- Au3 I1 K1 N1 (space group P3m1, trigonal): PBE (remark: doubtful) electronic DOS in a window of about ±0.2 eV centered on the Fermi energy 0.050 states/eV per atom
- B6 N5 P1 (space group R32, rhombohedral), at 4 gigapascals: rev-vdW-DF2 m_h* (harmonic average over directions) 0.447 m₀
- ordered TiS1.25Se0.75 (space group P3m1, trigonal), 30% unlike-species pairs, P3m1 ordering: PBE+D3(BJ) electronic DOS in a window of about ±0.4 eV centered on the Fermi energy 0.399 states/eV per atom, configurational energy relative to the ordered P3m1 structure containing 25% unlike pairs -8.864 meV atom⁻¹
- MnFeCl4, sheet: PBE workfunction 5.54 eV
- ordered Sn0.5Ge0.5O2 (space group Cmmm, orthorhombic): r2SCAN cell volume per atom 10.7 Å³ per atom
- B2 Ba2 Hg1 O6 (space group R-3m, rhombohedral), at 7.5 gigapascals: PBE electron effective mass 0.40 m₀
- Al1 B1 Ga1 N3 (space group P3m1, trigonal), at 1.5 gigapascals: PBE m_h* (harmonic average over directions) 0.676 m₀
- ordered Au2S0.5Se0.5 (space group Amm2, orthorhombic): LDA (remark: doubtful: it includes the strain energy of another functional's geometry) formation energy per atom 0.24 eV per atom
- Cu1 H2 Li1 (space group R-3m, rhombohedral), initial space group C2/m: PBE cell volume per atom 9.0 Å³ per atom
- tin carbide (space group Pnnm, orthorhombic): revPBE+D3(BJ) cell volume per atom 16.4 Å³ per atom
- Ge1 P2 Pb1 (space group P3m1, trigonal), -3.6% biaxial (0001) strain at constant perpendicular cell length: r2SCAN+D3(BJ) computed band gap 0.00 eV
- Br5 Cd1 Cs3 (space group I4/mcm, tetragonal): r2SCAN (remark: doubtful) m_h* (harmonic average over directions) 4.044 m₀
- spinel cadmium chromite (space group Fd-3m, cubic), spin-restricted: SCAN (remark: doubtful: it includes the strain energy of another functional's geometry) energy referenced to the state obtained from a ferromagnetic (FM) initial guess 2625 meV per Cr atom
- AlB2-type yttrium diboride, +2.4% biaxial (0001) strain at constant perpendicular cell length: PBE electronic DOS in a window of about ±0.2 eV centered on the Fermi energy 0.315 states/eV per atom, average Fermi velocity 6.027 10⁵ m/s, strain energy 16.57 meV atom⁻¹, mean biaxial stress (tension positive) 9.239 GPa
- Mn1 Ni6 Pt1 (space group Pmm2, orthorhombic): LDA net magnetic moment μ 0.89 μB/atom
- Ba3 O9 Sn1 Ti2 (space group Cmmm, orthorhombic): revTPSS (remark: doubtful) m_h* (harmonic average over directions) 1.209 m₀